Simulation summary

compound  symmetry  case  theory  average outward relaxation of the first-neighbor shell around the defect [Å]  maximum displacement of a host atom from its unrelaxed position [Å]
RhCo2Ni9  P4/mmm  neutral Co-on-Rh antisite, 48-atom cell  r2SCAN  -0.036  0.042